DFT results

InGaZnO₄ in the amorphous phase, O atom (bonded to 5 Zn; 3.06 Å from the defect) at interstitial H (charge -1; as a hydroxyl; nearest metals Zn at 2.5 Å, Ga at 2.7 Å, Zn at 2.7 Å, In at 2.8 Å and Zn at 2.8 Å) by HSE06 on r2SCAN geometries (remark: such values missed their lab check; a learned potential made the glass; metals trap two of the electrons, and in HSE06 such forms are almost never as stable as charge +1; includes a lasting rearrangement of the glass) → quadrupole coupling C_Q of ¹⁷O 1.74 MHz
amorphous Ga2O3, O atom (bonded to 3 Ga; 2.76 Å from the defect) at interstitial H (charge +1; as a hydroxyl; nearest metals Ga at 2.4 Å, Ga at 2.5 Å, Ga at 2.8 Å, Ga at 3.3 Å and Ga at 3.3 Å) by HSE06 on r2SCAN geometries (remark: such values missed their lab check; a learned potential made the glass; includes a lasting rearrangement of the glass) → quadrupole coupling C_Q of ¹⁷O 5.25 MHz